DFT results

Task: estimate the DFT-HSE06 result for a neutral In-on-Sn antisite in In9Sn2Bi in P4/mmm (24-atom cell) (remark: doubtful: the cells may differ in a second way, such as a distortion that only some of them made, so their differences needn't come from the stated change).
Answer: electronic DOS in a window of about ±0.4 eV centered on the Fermi energy 0.435 states/eV per atom

Q: What does DFT-HSE06 give for Hg on the Ag site in AgPtSr$_4$ in P4/mmm, no. 123 (1 in every 4 substituted)?
A: The electronic DOS in a window of about ±0.4 eV centered on the Fermi energy is 0.574 states/eV per atom.

Q: What does DFT (LDA) give for ordered FePd$_6$Zn$_{0.5}$Hg$_{0.5}$ in I4/mmm, no. 139?
A: The electronic DOS in a window of about ±0.4 eV centered on the Fermi energy is 0.910 states/eV per atom, the electron spin polarization in an energy window around E$_F$ is -16.68 % and the max. atomic spin moment m$_s$ is 3.182 μ_B.

Task: estimate the DFT-r2SCAN result for an ultrathin sheet of WTa$_3$Se$_8$.
Answer: electronic DOS in a window of about ±0.4 eV centered on the Fermi energy 0.426 states/eV per atom

Q: What does MS1 give for Cd on the In site (site 2 of 3) in Ga$_2$In$_5$Sb$_7$ in F222, no. 22 (10% Cd doping) (remark: doubtful: the cells may differ in a second way, such as a distortion that only some of them made, so their differences needn't come from the stated change)?
A: The electronic DOS in a window of about ±0.4 eV centered on the Fermi energy is 0.425 states/eV per atom.

Q: What does optB88-vdW give for Ge on the Sn site (site 2 of 3) in Sn$_4$AgPt$_3$La$_2$ in P-4m2, no. 115 (1 in every 16 substituted)?
A: The electronic DOS in a window of about ±0.4 eV centered on the Fermi energy is 0.453 states/eV per atom.

Q: What does DFT-HSE06 give for LuAlLa6O2 in Pmma?
A: The electronic DOS in a window of about ±0.4 eV centered on the Fermi energy is 0.656 states/eV per atom.

Task: estimate the DFT-PBEsol result for Sn$_4$CuPd$_2$ in C2/m, no. 12.
Answer: electronic DOS in a window of about ±0.4 eV centered on the Fermi energy 0.380 states/eV per atom